First-principles data

Task: estimate the DFT-r2SCAN result for monoclinic Y₂SeS₂ (C2/c, #15).
Answer: electron effective mass 0.47 electron masses

Q: What does HLE17 give for RbZnSb (P63/mmc)?
A: The electron effective mass is 0.06 electron masses.

Q: What does optB88-vdW give for trigonal TlCdRhCl₆ (P312, #149)?
A: The electron effective mass is 1.05 electron masses.

Q: What does DFT (LDA) give for orthorhombic Rb₂CaI₃Cl (Immm, #71)?
A: The electron effective mass is 0.31 electron masses.